Task: estimate the HSE06 ΔSCF on r2SCAN+rVV10 geometries result for an O atom (in CHMnO2; bonded to C; accepting an H bond from O) of the adsorbed product of the step O-Mn(EtCp)* + HCOOH → O-Mn(O2CH)* + EtCpH (earlier: Mn(EtCp)2 binds at O-H and loses EtCp as EtCpH) on α-cristobalite SiO2(101) with 4.9 single silanols per nm² (coverage 0.61 per nm²) (remark: not checked against measurements; the product may have lower forms).
Answer: core-level O 1s binding-energy shift (relative to O bonded to C in gaseous HCOOH) -1.11 eV